Computed values

## an isolated pair of neutral B and Br atoms, lowest electronic state found, spin-unrestricted
scalar-relativistic LDA results
remark: unlike r2SCAN's
Nα − Nβ at R = 0.7 Å: 0.00

## isolated Sc⁰–Ga⁰ atom pair, spin-polarized (unrestricted), lowest state found
scalar-relativistic r2SCAN results
remark: spin-contaminated, so the true ground state's may differ
Nα − Nβ at R = 0.3 Å: 2
Nα − Nβ at R = 2.4 Å: 2

## isolated Ru⁰–Tl⁰ atom pair, spin-polarized (unrestricted), lowest state found
scalar-relativistic CCSD(T) results
remark: unlike r2SCAN's
Nα − Nβ at R = 1.8 Å: 1

## isolated Rb⁰–Ba⁰ atom pair, spin-polarized (unrestricted), lowest state found
scalar-relativistic r2SCAN results
remark: spin-contaminated, so the true ground state's may differ
Nα − Nβ at R = 3.25 Å: 1
Nα − Nβ at R = 3.5 Å: 1
Nα − Nβ at R = 3.75 Å: 1

## isolated Pd⁰–Ag⁰ atom pair, spin-polarized (unrestricted), lowest state found
scalar-relativistic r2SCAN results
Nα − Nβ at R = 1.5 Å: 1
Nα − Nβ at R = 1.6 Å: 1
Nα − Nβ at R = 1.8 Å: 1
Nα − Nβ at R = 2 Å: 1
Nα − Nβ at R = 2.2 Å: 1
Nα − Nβ at R = 2.4 Å: 1

## isolated Mo⁰–Os⁰ atom pair, spin-polarized (unrestricted), lowest state found
scalar-relativistic r2SCAN results
Nα − Nβ at R = 1.1 Å: 2
Nα − Nβ at R = 1.3 Å: 2
Nα − Nβ at R = 1.4 Å: 2
Nα − Nβ at R = 1.5 Å: 2
Nα − Nβ at R = 1.6 Å: 2
Nα − Nβ at R = 1.8 Å: 2

## an isolated pair of neutral Lu and Bi atoms, lowest electronic state found, spin-unrestricted
scalar-relativistic r2SCAN results
Nα − Nβ at R = 0.45 Å: 0.00
Nα − Nβ at R = 0.5 Å: 2
Nα − Nβ at R = 0.6 Å: 2
Nα − Nβ at R = 0.7 Å: 2
Nα − Nβ at R = 0.8 Å: 2
Nα − Nβ at R = 0.9 Å: 2

## isolated Ti⁰–Ru⁰ atom pair, spin-polarized (unrestricted), lowest state found
scalar-relativistic MP2 results
remark: unlike r2SCAN's
Nα − Nβ at R = 0.3 Å: 0.00
Nα − Nβ at R = 0.35 Å: 0.00
Nα − Nβ at R = 0.45 Å: 2
Nα − Nβ at R = 0.5 Å: 2

## isolated K⁰–Co⁰ atom pair, spin-polarized (unrestricted), lowest state found
scalar-relativistic r2SCAN results
Nα − Nβ at R = 0.5 Å: 2
Nα − Nβ at R = 0.6 Å: 0.00
Nα − Nβ at R = 0.7 Å: 0.00
Nα − Nβ at R = 0.8 Å: 0.00
Nα − Nβ at R = 0.9 Å: 0.00
Nα − Nβ at R = 1 Å: 0.00

## isolated Fe⁰–Cs⁰ atom pair, spin-polarized (unrestricted), lowest state found
scalar-relativistic Hartree-Fock results
remark: unlike r2SCAN's
Nα − Nβ at R = 1.5 Å: 3
Nα − Nβ at R = 1.6 Å: 3
Nα − Nβ at R = 1.8 Å: 3
Nα − Nβ at R = 2.4 Å: 5
Nα − Nβ at R = 2.6 Å: 5

## isolated Al⁰–Si⁰ atom pair, spin-polarized (unrestricted), lowest state found
scalar-relativistic r2SCAN results
Nα − Nβ at R = 1.1 Å: 1
Nα − Nβ at R = 1.2 Å: 1
Nα − Nβ at R = 1.3 Å: 1
Nα − Nβ at R = 1.4 Å: 1
Nα − Nβ at R = 1.5 Å: 1
Nα − Nβ at R = 1.6 Å: 1

## an isolated pair of neutral Fe and Ga atoms, lowest electronic state found, spin-unrestricted
scalar-relativistic MP2 results
remark: unlike r2SCAN's
Nα − Nβ at R = 1.2 Å: 1
Nα − Nβ at R = 1.3 Å: 1
Nα − Nβ at R = 1.4 Å: 1
Nα − Nβ at R = 1.5 Å: 1

## an isolated pair of neutral Hf and Ir atoms, lowest electronic state found, spin-unrestricted
scalar-relativistic LDA results
remark: unlike r2SCAN's
Nα − Nβ at R = 0.6 Å: 3
Nα − Nβ at R = 0.9 Å: 1

## isolated Te⁰–I⁰ atom pair, spin-polarized (unrestricted), lowest state found
scalar-relativistic ωB97M-V results
remark: unlike r2SCAN's
Nα − Nβ at R = 0.35 Å: 1
Nα − Nβ at R = 0.9 Å: 3

## isolated Pd⁰–Sb⁰ atom pair, spin-polarized (unrestricted), lowest state found
scalar-relativistic r2SCAN results
Nα − Nβ at R = 1 Å: 1
Nα − Nβ at R = 1.1 Å: 1
Nα − Nβ at R = 1.2 Å: 3
Nα − Nβ at R = 1.3 Å: 3
Nα − Nβ at R = 1.4 Å: 3
Nα − Nβ at R = 1.5 Å: 3

## an isolated pair of neutral I and Cs atoms, lowest electronic state found, spin-unrestricted
scalar-relativistic CCSD(T) results
remark: unlike r2SCAN's
Nα − Nβ at R = 0.8 Å: 6
Nα − Nβ at R = 1.6 Å: 0.00